gaseous MoF5Cl⁻ (doublet, anion of: chloropentafluoromolybdenum) was studied in ωB97X-D3(BJ), where its shortest centre–ligand Mo–F bond distance equals 1.844 Å, its largest Mo–F separation between centre and ligand equals 1.896 Å, its internuclear separation R(Mo–Cl) equals 2.359 Å, its Cl-Mo-F bond angle (min.) equals 90 deg, its max. bond angle Cl-Mo-F equals 180 deg and its smallest ∠(F–Mo–F) equals 89 deg.
Within ωB97X-D3(BJ), gaseous MoF5(NH2)⁻ (doublet, anion of: amidopentafluoromolybdenum) is found to have a shortest centre–ligand Mo–F bond distance of 1.872 Å, a largest Mo–F separation between centre and ligand of 1.949 Å, an internuclear separation R(Mo–N) of 1.935 Å, a smallest ∠(F–Mo–F) of 85 deg, a max. bond angle F-Mo-F of 175 deg and a F-Mo-N bond angle (min.) of 88 deg.